Calculated properties

Formula  Space group  System  Theory  Remark  Electron effective mass [m_e]
AlBN2  P-4m2  +2% biaxial strain in the (110) plane, other dimensions held  r2SCAN+D3(BJ)  -  0.40
Mg6S4SeTe  P3m1  -  PBE  -  0.24
AlGa2As3  P3m1  -1.2% biaxial strain in the (0001) plane  PBEsol  -  0.06
cubic PbTiO3  Pm-3m  at 4 GPa  WC  doubtful  0.64
BST 50/50  Pm  +1.6% biaxial strain in the (100) plane, other dimensions held  vdW-DF-cx  -  0.70
ordered Mg0.2Zn0.8O  R3m  at 10 GPa  r²SCAN  -  0.24
Sc5InN6  Cmmm  +1% biaxial strain in the (100) plane  PBE  -  0.28
Sn2RbAs3O12  R-3  on the lattice of RbSn2P3O12  r²SCAN  -  0.42